Task: estimate the RPBE result for a •N≡Ga3 center near the Si3N4 interface with polar Al0.25Ga0.75N surfaces (0.9 Å into the Al0.25Ga0.75N from interface 2, the N face, (000-1), of Al0.25Ga0.75N against Si3N4, total charge 0, reaction: N• + H2 → N-H + H) (remark: one path at one site in one model; not checked against measurements).
Answer: total-energy change from separated reactants to separated products 0.31 eV

Task: estimate the LC-ωPBE result for a Ga DB backed by three As atoms near the GaAs(110)/HfO2 interface (1.0 Å into the GaAs from interface 2, the lower (110) face of GaAs against HfO2, total charge 0, reaction: Ga• + HCl → Ga-Cl + H) (remark: one path at one site in one model; an end point may not be fully relaxed; not checked against measurements).
Answer: total-energy change from separated reactants to separated products 0.59 eV

Task: estimate the LC-ωPBE result for a germanium dangling bond with three silicon neighbors near the interface between SiO2 and relaxed Si0.75Ge0.25(001) (0.5 Å into the Si0.75Ge0.25 from interface 2, total charge 0, reaction: Ge• + H2 → Ge-H + H) (remark: one path at one site in one model; the same calculation in HSE06 missed its lab check).
Answer: total-energy change from separated reactants to separated products 1.11 eV

Q: What does RPBE give for a Si₂Ge≡Ge• centre near the SiO2/relaxed Si0.5Ge0.5(001) interface (1.4 Å into the Si0.5Ge0.5 from interface 1, total charge 0, reaction: Ge• + H2 → Ge-H + H) (remark: one path at one site in one model; the same calculation in HSE06 missed its lab check)?
A: The total-energy change from separated reactants to separated products is 1.79 eV.